Simulation summary

SnAu(100) surface [No. 62], film thickness 4.3 Å | TM | density of states within about 0.2 eV of the Fermi level 0.506 states/eV per atom